First-principles data

Task: estimate the hybrid DFT (HSE06) result for interstitial Ir in monoclinic HfO2 (space group P21/c) (net spin 0 μB at charge +1 and 1 μB at charge 0) (remark: one charge is never the lowest (negative U); the carrier changes its orbital on the way; from an extrapolated curve; such barriers missed their lab check, and real ones can be far lower).
Answer: classical electron capture barrier at charge +1 from the configuration coordinate diagram 0.14 eV and non-radiative electron-capture barrier by Marcus theory, starting from charge state +1 0.16 eV

Task: estimate the DD-r2SCAN result for an interstitial H atom adjacent to Au at a substitutional site (Hᵢ–Au_{Si}) in diamond cubic Si (space group Fd-3m) (net spin moment: 1 μB for charge -1, 0 μB for charge -2) (remark: such barriers missed their lab check, and real ones can be far lower).
Answer: classical electron capture barrier at charge -1 from the configuration coordinate diagram 0.00 eV, non-radiative electron-capture barrier by Marcus theory, starting from charge state -1 0.00 eV and non-radiative hole-capture barrier by Marcus theory, starting from charge state -2 1.42 eV

Task: estimate the hybrid DFT (HSE06) result for Cr substituting for Ga (CrGa) in α-GaN (net spin moment: 3 μB for charge 0, 4 μB for charge -1) (remark: such barriers missed their lab check, and real ones can be far lower).
Answer: classical electron capture barrier at charge 0 from the configuration coordinate diagram 0.09 eV, non-radiative electron-capture barrier by Marcus theory, starting from charge state 0 0.09 eV and non-radiative hole-capture barrier by Marcus theory, starting from charge state -1 1.89 eV

Q: What does hybrid DFT (HSE06) give for the N self-interstitial (Nᵢ) in β-N₄Si₃ (spin magnetic moments of 1 and 0 μB in charge states -2 and -3, respectively, metastable in charge state -3) (remark: one charge is never the lowest (negative U); from an extrapolated curve; such barriers missed their lab check, and real ones can be far lower)?
A: The classical h⁺ capture barrier (CCD curve crossing, q_initial = -3) is 2.39 eV.

Q: What does hybrid DFT (HSE06) give for an interstitial H atom adjacent to a Ga vacancy (Hᵢ–V_{Ga}) in GaInO₄Zn (space group P2/m) (no cation disorder, net spin moment per supercell 1 μB in charge state -1 and 0 μB in charge state -2) (remark: one charge is never the lowest (negative U); the carrier changes its orbital on the way; from an extrapolated curve; such barriers missed their lab check, and real ones can be far lower)?
A: The classical h⁺ capture barrier (CCD curve crossing, q_initial = -2) is 0.09 eV.

Task: estimate the DFT (r2SCAN) result for an O vacancy adjacent to As substituting for Si (VO–AsSi) in α-quartz O₂Si (space group P3₂21) (net spin moment: 1 μB for charge 0, 0 μB for charge -1) (remark: such barriers missed their lab check, and real ones can be far lower).
Answer: classical electron capture barrier at charge 0 from the configuration coordinate diagram 0.05 eV, non-radiative electron-capture barrier by Marcus theory, starting from charge state 0 0.04 eV and non-radiative hole-capture barrier by Marcus theory, starting from charge state -1 1.48 eV

Task: estimate the HISS result for Mn substituting for Si (MnSi) in 4H-CSi (Si(h) site, total magnetization 4 μ_B (q = -1) and 5 μ_B (q = -2)) (remark: such barriers missed their lab check, and real ones can be far lower).
Answer: classical electron capture barrier at charge -1 from the configuration coordinate diagram 0.70 eV, non-radiative electron-capture barrier by Marcus theory, starting from charge state -1 0.83 eV and non-radiative hole-capture barrier by Marcus theory, starting from charge state -2 2.34 eV

Task: estimate the DFT (r2SCAN) result for Se on O's site in α-Al2O3 (space group R-3c) (net spin 0 μB at charge +4 and 1 μB at charge +3) (remark: it has rearranged away from the named sites; one charge is never the lowest (negative U); an unsure charge correction; from an extrapolated curve; such barriers missed their lab check, and real ones can be far lower).
Answer: classical electron capture barrier at charge +4 from the configuration coordinate diagram 2.36 eV

Task: estimate the HISS result for Ni substituting for In (NiIn) in bixbyite In₂O₃ (space group Ia-3) (In site type: 6 × O at mean 2.18 Å, spin polarization 0 μB at q = +1 and 1 μB at q = 0) (remark: a lower electronic state was found; the host also self-traps holes; such barriers missed their lab check, and real ones can be far lower).
Answer: classical h⁺ capture barrier (CCD curve crossing, q_initial = 0) 0.00 eV and non-radiative hole-capture barrier by Marcus theory, starting from charge state 0 0.00 eV

Q: What does DD-r2SCAN give for Li on Ga's site in beta-Ga2O3 (space group C2/m) (on the Ga site with 4 O neighbours at a mean 1.84 Å, net spin 1 μB at charge -1 and 0 μB at charge -2, in a metastable form at charge -2) (remark: such barriers missed their lab check, and real ones can be far lower)?
A: The classical electron capture barrier at charge -1 from the configuration coordinate diagram is 0.37 eV and the non-radiative electron-capture barrier by Marcus theory, starting from charge state -1 is 0.39 eV.

Task: estimate the DFT (r2SCAN) result for Os substituting for Zr (OsZr) in baddeleyite (O₂Zr) (net spin moment: 3 μB for charge +1, 2 μB for charge 0) (remark: from an extrapolated curve; such barriers missed their lab check, and real ones can be far lower).
Answer: classical electron capture barrier at charge +1 from the configuration coordinate diagram 0.57 eV

Q: What does HISS give for Y on Si's site in zinc-blende SiGe (space group F-43m) (an ordered alloy, net spin 1 μB at charge 0 and 0 μB at charge -1) (remark: from an extrapolated curve; such barriers missed their lab check, and real ones can be far lower)?
A: The classical h⁺ capture barrier (CCD curve crossing, q_initial = -1) is 0.24 eV.